Simulation summary

A Ga atom (with a share of the trapped electrons; neighbours O at 1.87, 1.89 and 1.91 Å; nearest metal In at 2.67 Å; 1.78 Å from the defect) at an O vacancy (charge 0; the missing O was bonded to 1 In and 2 Ga; nearest metals In at 1.7 Å, Ga at 1.8 Å, Ga at 2.8 Å, Ga at 3.1 Å and In at 3.3 Å) in amorphous indium-gallium oxide (1:2 In:Ga) was studied in LAK ΔSCF on r2SCAN geometries (remark: not checked against measurements; a learned potential made the glass; includes a lasting rearrangement of the glass), where its core-level Ga 2p binding-energy shift (relative to its element's mean in the defect-free film) equals -0.45 eV.
Within r2SCAN ΔSCF, a Ga atom (neighbours O at 1.89, 1.93, 1.97, 2.01 and 2.04 Å; nearest metal In at 3.01 Å) in amorphous In-Ga oxide (In:Ga = 1:1) (defect-free, quenched sample 7) (remark: not checked against measurements; a learned potential made the glass) is found to have a core-level Ga 2p binding-energy shift (relative to its element's mean in the defect-free film) of -0.04 eV.
Within LAK ΔSCF on r2SCAN geometries, a Ga atom (neighbours O at 1.82, 1.82, 1.89 and 1.93 Å; nearest metal Ga at 2.99 Å; 2.37 Å from the defect) at interstitial H (charge +1; as a hydroxyl; nearest metals Ga at 2.3 Å, Ga at 2.4 Å, Ga at 2.7 Å, Ga at 3.0 Å and Ga at 3.0 Å) in amorphous oxide with a metal composition of In:Ga:Zn = 1:4:1 (remark: not checked against measurements; a learned potential made the glass; without the cell's charged background, about 0.2 eV higher per unit of positive charge) is found to have a core-level Ga 2p binding-energy shift (relative to its element's mean in the defect-free film) of 0.40 eV.
A Ga atom (neighbours O at 1.82, 1.82 and 1.89 Å; H at 1.58 Å; nearest metal Ga at 3.12 Å; 1.58 Å from the defect) at an O vacancy holding two H (charge +2; as one H on metal and a hydroxyl; the missing O was bonded to 3 Ga; nearest metals Ga at 1.8 Å, Ga at 2.0 Å, Ga at 2.2 Å, Ga at 3.1 Å and Zn at 3.6 Å) in amorphous gallium-zinc oxide (5:1 Ga:Zn) was studied in HSE06 ΔSCF on r2SCAN geometries (remark: not checked against measurements; a learned potential made the glass; without the cell's charged background, about 0.2 eV higher per unit of positive charge), where its core-level Ga 2p binding-energy shift (relative to its element's mean in the defect-free film) equals 0.28 eV.
A Ga atom (neighbours O at 1.83, 1.85, 1.96 and 1.99 Å; nearest metal Zn at 2.68 Å; 2.74 Å from the defect) at an O vacancy (charge +2; the missing O was bonded to 3 Ga; nearest metals Ga at 2.7 Å, Ga at 2.7 Å, Ga at 3.3 Å, Zn at 3.3 Å and Ga at 3.3 Å) in amorphous gallium-zinc oxide (2:1 Ga:Zn) was studied in HSE06 ΔSCF on r2SCAN geometries (remark: not checked against measurements; a learned potential made the glass; without the cell's charged background, about 0.2 eV higher per unit of positive charge), where its core-level Ga 2p binding-energy shift (relative to its element's mean in the defect-free film) equals 0.52 eV.
Within LAK ΔSCF on r2SCAN geometries, a Ga atom (with a share of the trapped electrons; neighbours O at 1.87, 1.94 and 1.98 Å; nearest metal Ga at 2.43 Å; 1.41 Å from the defect) at an O vacancy (charge 0; the missing O was bonded to 3 Ga; nearest metals Ga at 1.4 Å, Ga at 1.6 Å, Ga at 2.3 Å, Ga at 3.1 Å and Ga at 3.6 Å) in amorphous Ga₂O₃ (a-Ga₂O₃) (remark: not checked against measurements; a learned potential made the glass) is found to have a core-level Ga 2p binding-energy shift (relative to its element's mean in the defect-free film) of -0.04 eV.
Within HSE06 ΔSCF on r2SCAN geometries, the (V_P + Zn_Ga) complex in cubic gallium phosphide (charge +2, atom: Ga with 3 P at 2.29 to 2.30 Å, 2.9 Å from the defect) (remark: such values missed their lab check, which had only other elements; one k-point can split like atoms by about 0.3 eV) is found to have a core-level Ga 2p binding-energy shift (relative to the perfect crystal) of 1.25 eV.
Within HSE06 ΔSCF on r2SCAN geometries, the metal atom (of those within 4 Å) whose 1s level changes most at an O vacancy (charge +2) in amorphous oxide with a metal composition of In:Ga:Zn = 1:2:1 (remark: not checked against measurements; a learned potential made the glass; without the cell's charged background, about 0.2 eV higher per unit of positive charge; some sites aren't minima in HSE06; some sites include a lasting rearrangement of the glass) is found to have a core-level Ga 2p binding-energy shift (relative to its element's mean in the defect-free film, mean over 16 sites where that is Ga) of 0.63 eV, a core-level Ga 2p binding-energy shift (relative to its element's mean in the defect-free film, lowest of 16 sites where that is Ga) of 0.07 eV, a core-level Ga 2p binding-energy shift (relative to its element's mean in the defect-free film, highest of 16 sites where that is Ga) of 1.26 eV, a core-level Ga 2p binding-energy shift (relative to its element's mean in the defect-free film, mean over the 12 sites where it's bonded to 4 O) of 0.61 eV, a core-level Ga 2p binding-energy shift (relative to its element's mean in the defect-free film, mean over the 3 sites where it's bonded to 5 O) of 0.48 eV and a core-level In 3d binding-energy shift (relative to its element's mean in the defect-free film, mean over 6 sites where that is In) of 0.43 eV.
A Ga atom (bonded to 1 F at 1.79 Å, 1 O at 1.89 Å and 2 As at 2.45 to 2.54 Å; bonded to the added F; 0.6 Å into the In0.5Ga0.5As from the interface) at a Ga dangling bond (backed by two As and one O) with added F (charge 0; 0.1 Å into the In0.5Ga0.5As from the interface) in a stack of Al2O3 on cation-terminated In0.5Ga0.5As(001) was studied in r2SCAN ΔSCF on HSE06 geometries (remark: atoms' shifts narrowly missed their lab check; one small model of the interface; the alloy is an ordered stand-in), where its core-level Ga 2p binding-energy shift (relative to the same atom without the defect) equals 0.25 eV.
Within PBEsol ΔSCF on HSE06 geometries, a Ga atom (bonded to 4 N at 1.93 to 1.95 Å; 3.0 Å from the defect's centre; 3.3 Å into the Al0.25Ga0.75N from the interface at the metal face (0001) of Al0.25Ga0.75N) at interstitial H (charge +1; 1.4 Å into the Al0.25Ga0.75N from the interface at the metal face (0001) of Al0.25Ga0.75N) in a stack of Al₀.₂₅Ga₀.₇₅N/Si₃N₄ heterostructure formed on the polar surfaces of Al₀.₂₅Ga₀.₇₅N (remark: atoms' shifts narrowly missed their lab check; one small model of the interface) is found to have a core-level Ga 2p binding-energy shift (relative to the same atom without the defect) of 0.37 eV, an initial-state part of the Ga 2p shift (relative to the same atom without the defect) of 0.38 eV and a final-state (screening) part of the Ga 2p shift (relative to the same atom without the defect) of -0.01 eV.
A metal with a share of the trapped electrons at interstitial H (charge -1; with two electrons trapped on metals) in amorphous In-Ga-Zn oxide (In:Ga:Zn = 1:1:4) was studied in HSE06 ΔSCF on r2SCAN geometries (remark: not checked against measurements; a learned potential made the glass; without the cell's charged background, about 0.2 eV higher per unit of positive charge; most sites may ionize in a larger cell; some sites aren't minima in HSE06; some sites include a lasting rearrangement of the glass; most sites are probably less stable than at charge +1), where its core-level Ga 2p binding-energy shift (relative to its element's mean in the defect-free film, mean over 5 sites where that is Ga) equals -0.68 eV, its core-level Ga 2p binding-energy shift (relative to its element's mean in the defect-free film, lowest of 5 sites where that is Ga) equals -1.37 eV and its core-level Ga 2p binding-energy shift (relative to its element's mean in the defect-free film, highest of 5 sites where that is Ga) equals 0.02 eV.
Within r2SCAN ΔSCF on HSE06 geometries, a Ga atom (bonded to 3 O at 1.91 to 2.00 Å and 1 In at 2.96 Å; 1.6 Å from the defect's centre; 6.6 Å into the amorphous InGaZnO4 from the other interface) at an O vacancy (charge 0; 6.5 Å into the amorphous InGaZnO4 from the interface) in a stack of HfO₂ on InGaZnO₄ (both amorphous) (remark: atoms' shifts narrowly missed their lab check; one small model of the interface) is found to have a core-level Ga 2p binding-energy shift (relative to the same atom without the defect) of -0.50 eV.